Relaxed structures from a DFT study of interstitial Be at the perfect basal screw dislocation in GaN (P63mc)

They can include metastable forms and reference structures, such as a clean host or a free molecule. Learned potentials proposed many of the starting structures, and made any amorphous part.

The defect in the dipole's cell (BeGa288N288, charge +2), relaxed in r2SCAN:
577
Lattice="16.6421 -15.5336 1.5917 16.5744 15.5336 -1.592 0 0 12.7345" pbc="T T T"
N 23.268 7.461 -0.745
Ga 10.379 8.046 -0.584
Ga 21.431 8.114 -0.562
N 21.416 4.918 -0.494
N 12.221 7.43 -0.453
N 21.439 10.056 -0.514
Ga 12.221 5.482 -0.415
Ga 17.727 5.521 -0.375
N 17.742 7.464 -0.435
Ga 15.9 8.091 -0.402
N 15.91 10.039 -0.379
Ga 12.233 10.644 -0.436
Ga 17.745 10.688 -0.395
N 15.901 4.862 -0.34
N 17.745 12.635 -0.306
Ga 15.911 13.265 -0.257
N 12.202 2.255 -0.205
N 17.711 2.275 -0.226
Ga 15.872 2.916 -0.196
Ga 17.713 0.329 0.024
N 15.906 -0.324 0.087
Ga 12.232 0.312 0.155
N 3.863 2.28 0.228
Ga 29.765 2.921 0.22
N 17.762 -2.905 0.304
Ga 15.918 -2.275 0.275
N 12.243 -2.918 0.369
Ga 21.481 -2.28 0.432
N 10.426 -0.324 0.361
N 26.032 2.253 0.386
Ga 10.411 -2.266 0.514
N 10.402 -5.49 0.631
Ga 7.607 2.902 0.576
N 7.61 4.851 0.638
Ga 26.052 5.526 0.584
Ga 23.315 -4.869 0.77
Ga 24.238 2.934 0.789
Ga 24.202 8.109 0.83
Ga 6.702 -4.833 0.912
N 23.303 -2.898 0.867
N 24.215 4.864 0.858
N 27.04 -5.541 1.017
N 6.693 -2.884 0.952
Ga 9.444 5.471 0.986
N 9.437 7.424 0.993
N 20.501 7.481 1.044
Ga 20.483 5.548 1.107
Ga 13.142 8.07 1.146
Ga 20.508 10.692 1.097
Ga 4.859 -2.262 1.174
Ga 27.061 -2.315 1.175
N 9.392 2.244 1.239
N 20.454 2.294 1.226
N 13.147 4.849 1.197
N 18.658 4.882 1.218
Ga 14.977 5.499 1.243
N 14.984 7.447 1.19
Ga 18.658 8.11 1.151
N 13.153 10.02 1.16
N 18.669 10.053 1.185
Ga 14.988 10.67 1.217
N 28.889 -2.936 1.276
Ga 6.645 0.356 1.324
Ga 18.613 2.94 1.338
N 14.989 12.622 1.32
Ga 18.667 13.273 1.293
N 27.16 -0.352 1.36
N 4.842 -0.314 1.404
N 14.963 2.264 1.413
Ga 13.126 2.903 1.376
N 32.545 -0.318 1.52
Ga 1.159 0.332 1.515
Ga 28.954 0.318 1.489
N 18.65 -0.321 1.637
Ga 20.423 0.363 1.552
Ga 14.98 0.317 1.664
N 15.016 -13.261 1.753
Ga 18.684 -12.608 1.775
N 13.167 -0.328 1.76
N 28.826 2.267 1.807
N 18.695 -10.657 1.93
Ga 15.018 -10.028 1.931
N 15.004 -2.913 1.883
Ga 13.164 -2.275 1.934
Ga 18.682 -2.278 1.886
Ga 9.442 0.317 1.945
Ga 4.795 2.93 1.859
Ga 27.023 2.983 1.926
N 13.177 -10.67 1.989
Ga 20.533 -10.02 2.02
N 15.005 -8.08 1.994
Ga 18.692 -7.441 2.02
N 18.697 -5.487 2.001
Ga 15.004 -4.862 1.982
N 20.53 -2.893 2.022
N 6.59 2.245 2.043
N 20.532 -8.069 2.12
Ga 13.168 -7.442 2.051
N 13.168 -5.498 2.059
Ga 20.534 -4.86 2.092
N 9.463 -2.901 2.148
N 26.992 4.893 2.145
N 9.463 -8.071 2.206
Ga 9.473 -4.846 2.236
Ga 6.662 5.483 2.223
Ga 24.242 -7.471 2.356
N 24.257 -5.51 2.372
N 23.201 2.308 2.441
N 23.271 7.456 2.438
N 7.634 -5.481 2.479
Ga 24.317 -2.349 2.483
Ga 7.642 -2.248 2.534
Ga 23.272 5.516 2.468
Ga 26.113 -4.927 2.597
N 10.388 4.841 2.614
Ga 10.378 8.044 2.601
Ga 21.433 8.112 2.621
N 26.135 -2.983 2.726
N 21.425 4.902 2.689
N 12.22 7.431 2.731
N 17.742 7.462 2.749
N 21.44 10.055 2.669
N 3.927 -2.894 2.765
N 7.691 -0.309 2.757
Ga 23.08 0.474 2.829
Ga 26.316 0.465 2.834
Ga 10.373 2.897 2.83
Ga 21.363 2.982 2.765
N 15.902 4.862 2.843
Ga 12.221 5.482 2.769
Ga 17.729 5.519 2.809
Ga 15.9 8.091 2.782
N 15.909 10.039 2.804
Ga 12.233 10.636 2.751
Ga 17.745 10.686 2.789
Ga 29.8 -2.285 2.893
N 17.744 12.634 2.877
Ga 15.91 13.263 2.926
N 24.623 -0.469 2.967
Ga 3.907 0.346 3.046
N 12.202 2.255 2.978
N 17.715 2.273 2.956
Ga 15.874 2.915 2.987
N 2.085 -0.313 3.077
N 29.778 -0.331 3.109
Ga 31.619 0.319 3.133
N 21.428 -0.32 3.19
Ga 17.718 0.328 3.206
N 17.76 -13.256 3.346
N 15.911 -0.325 3.27
Ga 12.232 0.312 3.338
Ga 15.932 -12.617 3.362
N 3.861 2.28 3.412
Ga 29.748 2.907 3.417
N 15.932 -10.668 3.514
Ga 17.771 -10.025 3.527
N 17.763 -2.907 3.487
Ga 15.919 -2.276 3.458
N 10.427 -0.325 3.544
N 26.05 2.294 3.524
N 21.461 -10.653 3.614
Ga 12.265 -10.016 3.602
N 17.767 -8.074 3.605
Ga 15.927 -7.445 3.587
N 15.929 -5.495 3.578
Ga 17.765 -4.861 3.58
N 12.243 -2.92 3.552
Ga 21.488 -2.303 3.615
N 12.24 -8.076 3.652
Ga 21.463 -7.451 3.729
N 21.471 -5.491 3.707
Ga 12.242 -4.864 3.656
Ga 10.411 -2.266 3.698
Ga 10.4 -7.439 3.789
N 10.402 -5.494 3.816
Ga 7.607 2.901 3.76
N 7.611 4.851 3.823
Ga 26.055 5.508 3.78
N 23.301 -8.093 3.924
Ga 23.313 -4.892 3.949
N 23.309 -2.925 4.037
Ga 24.234 2.921 3.977
N 24.21 4.847 4.041
Ga 24.203 8.104 4.014
Ga 6.703 -4.833 4.096
N 6.692 -2.885 4.136
N 27.036 -5.538 4.204
Ga 9.444 5.471 4.171
N 9.437 7.425 4.179
N 20.502 7.475 4.225
Ga 20.486 5.541 4.288
Ga 13.143 8.068 4.331
Ga 18.659 8.107 4.333
N 13.153 10.018 4.345
Ga 20.508 10.691 4.28
Ga 27.061 -2.367 4.363
Ga 4.859 -2.262 4.357
N 9.391 2.244 4.423
N 20.464 2.284 4.406
N 13.148 4.849 4.38
N 18.661 4.877 4.4
Ga 14.977 5.498 4.426
N 14.984 7.446 4.373
N 18.67 10.051 4.368
Ga 14.989 10.668 4.402
N 28.885 -2.936 4.465
Be 25.227 -0.491 4.456
Ga 6.645 0.355 4.508
Ga 18.618 2.935 4.52
N 14.991 12.619 4.503
Ga 18.667 13.273 4.475
N 26.93 -0.354 4.579
N 4.841 -0.314 4.587
N 14.963 2.263 4.595
Ga 13.127 2.903 4.559
N 32.546 -0.322 4.694
Ga 1.158 0.331 4.694
Ga 28.826 0.295 4.715
Ga 20.439 0.354 4.733
N 18.662 -0.324 4.815
Ga 14.981 0.317 4.846
N 15.001 -13.265 4.94
N 13.167 -0.329 4.943
Ga 18.682 -12.609 4.959
N 28.794 2.241 4.998
Ga 4.795 2.929 5.043
N 18.694 -10.659 5.114
Ga 15.012 -10.033 5.118
N 15.004 -2.914 5.066
Ga 13.164 -2.276 5.117
Ga 18.683 -2.281 5.068
Ga 9.442 0.316 5.129
N 13.168 -10.681 5.177
Ga 20.532 -10.023 5.205
N 15.002 -8.084 5.179
Ga 13.166 -7.444 5.239
Ga 18.69 -7.443 5.204
N 13.167 -5.499 5.245
N 18.695 -5.488 5.184
Ga 15.004 -4.863 5.166
N 20.53 -2.898 5.204
N 6.59 2.245 5.226
Ga 26.984 2.905 5.152
N 20.53 -8.072 5.305
Ga 20.533 -4.867 5.278
N 9.463 -2.902 5.331
N 26.976 4.844 5.341
N 9.462 -8.085 5.394
Ga 9.473 -4.847 5.42
Ga 6.662 5.483 5.408
Ga 24.241 -7.472 5.544
N 24.253 -5.507 5.564
N 23.27 7.453 5.62
N 7.635 -5.484 5.662
Ga 24.275 -2.452 5.726
Ga 7.642 -2.249 5.718
N 23.198 2.296 5.653
Ga 23.269 5.513 5.654
Ga 26.116 -4.936 5.798
N 24.528 -0.515 5.839
N 10.388 4.84 5.797
Ga 10.379 8.043 5.79
Ga 21.433 8.111 5.803
N 26.131 -2.989 5.933
N 3.927 -2.895 5.948
N 7.691 -0.31 5.94
N 21.422 4.899 5.873
N 12.221 7.429 5.916
N 17.743 7.461 5.931
N 21.44 10.053 5.852
Ga 12.232 10.639 5.939
Ga 10.373 2.897 6.013
Ga 21.36 2.98 5.956
N 15.903 4.86 6.026
Ga 12.221 5.481 5.953
Ga 17.729 5.517 5.991
Ga 15.9 8.089 5.965
N 15.911 10.037 5.987
Ga 17.746 10.686 5.972
Ga 29.802 -2.29 6.089
Ga 23.037 0.469 6.1
N 17.716 2.271 6.136
N 17.746 12.633 6.059
Ga 15.912 13.264 6.109
Ga 3.907 0.345 6.229
N 12.202 2.255 6.161
Ga 15.875 2.914 6.169
N 2.085 -0.313 6.256
N 29.783 -0.337 6.263
Ga 31.619 0.319 6.297
N 21.391 -0.327 6.401
Ga 17.721 0.327 6.386
N 17.758 -13.257 6.529
Ga 15.929 -12.619 6.544
N 15.912 -0.325 6.451
Ga 12.232 0.311 6.521
Ga 26.104 0.339 6.523
Ga 15.919 -2.276 6.641
N 3.861 2.279 6.594
Ga 29.743 2.907 6.597
N 15.932 -10.67 6.697
Ga 17.771 -10.026 6.71
N 12.243 -2.92 6.736
N 17.763 -2.907 6.669
N 10.426 -0.325 6.727
N 21.461 -10.653 6.798
Ga 12.246 -10.033 6.787
N 12.232 -8.088 6.835
N 17.767 -8.075 6.789
Ga 15.926 -7.447 6.771
N 15.929 -5.497 6.762
Ga 12.241 -4.864 6.84
Ga 17.765 -4.862 6.764
Ga 21.466 -2.306 6.81
N 26.008 2.262 6.773
Ga 21.46 -7.454 6.914
N 21.463 -5.496 6.895
Ga 10.411 -2.266 6.882
Ga 7.607 2.901 6.943
Ga 10.397 -7.44 6.973
N 10.401 -5.495 6.999
N 7.611 4.85 7.006
Ga 26.052 5.505 6.966
N 23.3 -8.094 7.11
Ga 23.303 -4.905 7.153
N 23.272 -2.942 7.249
Ga 24.206 2.936 7.2
N 24.205 4.861 7.228
Ga 24.203 8.102 7.198
Ga 6.703 -4.835 7.279
N 6.693 -2.886 7.319
N 27.038 -5.543 7.397
Ga 9.444 5.469 7.355
N 9.437 7.42 7.364
N 20.501 7.478 7.407
Ga 4.859 -2.263 7.54
Ga 20.482 5.545 7.471
Ga 13.143 8.069 7.516
Ga 18.659 8.108 7.516
N 13.156 10.017 7.53
Ga 20.509 10.691 7.463
Ga 27.063 -2.321 7.584
N 9.392 2.244 7.606
N 20.454 2.289 7.595
N 13.147 4.848 7.563
N 18.657 4.879 7.584
Ga 14.977 5.498 7.609
N 14.985 7.445 7.556
N 18.671 10.051 7.551
Ga 14.991 10.668 7.585
N 28.889 -2.946 7.652
Ga 6.645 0.355 7.69
Ga 13.126 2.903 7.743
Ga 18.613 2.937 7.704
N 14.999 12.617 7.687
Ga 18.669 13.273 7.658
N 4.842 -0.315 7.768
N 14.963 2.263 7.777
N 27.151 -0.377 7.884
N 32.546 -0.319 7.868
Ga 1.16 0.332 7.873
Ga 28.927 0.313 7.908
Ga 20.418 0.36 7.939
N 18.643 -0.323 8.003
Ga 14.981 0.316 8.027
N 14.997 -13.267 8.12
Ga 18.682 -12.609 8.141
N 13.167 -0.329 8.125
N 15.003 -2.915 8.249
N 28.816 2.262 8.187
Ga 4.796 2.929 8.226
N 18.694 -10.658 8.296
Ga 15.009 -10.033 8.298
Ga 15.003 -4.864 8.349
Ga 13.164 -2.276 8.3
Ga 18.676 -2.279 8.256
Ga 9.442 0.316 8.312
N 13.167 -10.681 8.356
Ga 20.532 -10.022 8.39
N 15.001 -8.084 8.362
Ga 13.163 -7.448 8.42
Ga 18.69 -7.442 8.389
N 13.166 -5.502 8.427
N 18.693 -5.488 8.369
N 20.519 -2.895 8.398
N 6.59 2.244 8.41
Ga 26.994 2.915 8.361
N 20.53 -8.071 8.492
Ga 20.53 -4.862 8.467
N 9.463 -2.902 8.514
N 26.982 4.853 8.526
N 9.462 -8.086 8.577
Ga 9.472 -4.848 8.603
Ga 6.662 5.483 8.591
Ga 24.243 -7.472 8.731
N 24.255 -5.514 8.749
N 7.635 -5.485 8.846
N 23.173 2.341 8.843
Ga 23.264 5.52 8.843
N 23.268 7.46 8.806
Ga 24.306 -2.303 8.86
Ga 7.642 -2.249 8.901
N 24.516 -0.427 8.862
Ga 26.107 -4.913 8.979
N 10.388 4.84 8.982
Ga 10.378 8.048 8.971
Ga 21.431 8.113 8.987
N 21.439 10.056 9.036
N 26.12 -2.976 9.12
N 3.929 -2.895 9.131
N 7.69 -0.31 9.124
Ga 21.349 2.994 9.145
N 21.414 4.914 9.058
Ga 12.221 5.482 9.137
N 12.22 7.43 9.099
N 17.743 7.462 9.115
Ga 15.901 8.09 9.148
Ga 12.23 10.645 9.119
Ga 10.373 2.896 9.197
N 15.901 4.862 9.21
Ga 17.727 5.519 9.175
N 15.913 10.037 9.171
Ga 17.747 10.686 9.155
N 17.751 12.633 9.243
Ga 29.809 -2.288 9.269
Ga 23.05 0.49 9.252
N 12.202 2.255 9.345
N 17.711 2.274 9.322
Ga 15.918 13.263 9.292
N 2.087 -0.312 9.437
Ga 3.909 0.345 9.41
Ga 15.872 2.915 9.353
N 29.838 -0.336 9.467
Ga 26.132 0.29 9.498
Ga 31.651 0.322 9.491
N 15.904 -0.325 9.635
N 21.385 -0.307 9.579
Ga 17.709 0.329 9.572
N 17.759 -13.256 9.71
Ga 15.93 -12.617 9.724
Ga 12.233 0.311 9.704
Ga 15.916 -2.276 9.826
N 3.863 2.279 9.777
Ga 29.759 2.915 9.781
N 15.932 -10.669 9.878
Ga 17.77 -10.024 9.893
N 15.928 -5.496 9.945
Ga 17.763 -4.861 9.948
N 12.243 -2.92 9.919
N 17.759 -2.907 9.856
N 10.427 -0.325 9.911
N 26.017 2.246 9.944
N 21.462 -10.654 9.982
Ga 12.25 -10.032 9.97
N 12.234 -8.086 10.019
N 17.766 -8.074 9.973
Ga 15.926 -7.446 9.953
Ga 12.241 -4.864 10.023
Ga 21.483 -2.284 9.987
Ga 21.467 -7.444 10.098
N 21.476 -5.484 10.076
Ga 10.411 -2.266 10.065
Ga 7.607 2.901 10.127
Ga 26.053 5.512 10.147
Ga 10.398 -7.44 10.155
N 10.401 -5.494 10.182
N 7.611 4.849 10.19
N 23.301 -8.095 10.295
Ga 23.316 -4.86 10.32
N 23.303 -2.894 10.404
Ga 24.224 2.937 10.362
N 24.21 4.869 10.411
Ga 24.203 8.106 10.382
Ga 6.703 -4.835 10.462
N 6.693 -2.885 10.503
Ga 9.443 5.472 10.537
N 9.434 7.424 10.545
N 27.037 -5.539 10.574
N 20.499 7.484 10.593
Ga 20.508 10.692 10.648
Ga 4.859 -2.263 10.724
Ga 27.056 -2.308 10.749
N 13.147 4.848 10.747
Ga 20.478 5.552 10.656
N 14.985 7.446 10.74
Ga 13.143 8.071 10.697
Ga 18.657 8.111 10.701
N 13.156 10.019 10.711
N 18.669 10.053 10.737
N 28.887 -2.938 10.832
N 9.392 2.243 10.79
N 20.446 2.296 10.78
N 18.654 4.883 10.768
Ga 14.977 5.499 10.793
Ga 14.991 10.668 10.767
Ga 18.668 13.274 10.844
Ga 6.644 0.355 10.875
Ga 13.126 2.903 10.927
Ga 18.608 2.941 10.889
N 15 12.617 10.868
N 27.116 -0.357 10.998
N 4.84 -0.314 10.954
N 14.963 2.264 10.963
N 32.57 -0.321 11.058
Ga 1.174 0.334 11.059
Ga 28.912 0.311 11.068
Ga 20.408 0.364 11.11
N 18.636 -0.322 11.185
Ga 14.979 0.317 11.214
N 15.012 -13.262 11.306
Ga 18.684 -12.607 11.323
N 13.165 -0.328 11.31
N 15.002 -2.914 11.435
Ga 18.681 -2.277 11.437
N 28.823 2.263 11.366
Ga 4.795 2.93 11.409
N 13.174 -10.674 11.541
N 18.695 -10.657 11.479
Ga 15.014 -10.029 11.482
N 15.003 -8.081 11.546
Ga 15.003 -4.863 11.533
Ga 13.163 -2.275 11.484
Ga 9.442 0.316 11.496
Ga 26.998 2.913 11.514
Ga 20.533 -10.019 11.571
Ga 13.165 -7.446 11.603
Ga 18.692 -7.44 11.571
N 13.167 -5.5 11.611
N 18.697 -5.486 11.552
Ga 20.535 -4.857 11.645
N 20.528 -2.892 11.575
N 6.589 2.244 11.594
N 20.532 -8.067 11.673
N 9.463 -2.901 11.698
N 26.985 4.856 11.706
N 9.463 -8.079 11.761
Ga 9.472 -4.846 11.786
Ga 6.662 5.484 11.773
Ga 24.241 -7.462 11.909
N 24.254 -5.5 11.926
N 7.635 -5.482 12.03
Ga 24.305 -2.312 12.044
N 23.179 2.351 12.007
Ga 23.267 5.52 12.022
Ga 7.642 -2.249 12.085
Ga 26.11 -4.91 12.155
N 10.388 4.841 12.164
N 26.125 -2.973 12.295
N 3.928 -2.894 12.316
N 24.501 -0.461 12.293
N 7.69 -0.309 12.308
Ga 21.351 2.999 12.32
Ga 29.812 -2.288 12.443
Ga 23.031 0.505 12.384
Ga 10.373 2.897 12.381
N 2.086 -0.312 12.63
N 29.845 -0.335 12.628
Ga 3.908 0.346 12.598
Ga 26.164 0.308 12.584
N 21.378 -0.306 12.745
Ga 31.658 0.324 12.665
N 17.766 -13.255 12.895
Ga 15.94 -12.613 12.908
N 15.936 -10.666 13.062
Ga 17.774 -10.023 13.076
Ga 15.928 -7.444 13.136
N 15.93 -5.494 13.129
Ga 17.766 -4.86 13.13
N 21.461 -10.653 13.164
Ga 12.252 -10.027 13.152
N 12.235 -8.082 13.203
N 17.769 -8.072 13.155
Ga 12.242 -4.861 13.206
Ga 10.4 -7.433 13.337
Ga 21.466 -7.445 13.28
N 21.475 -5.484 13.259
N 23.301 -8.093 13.474
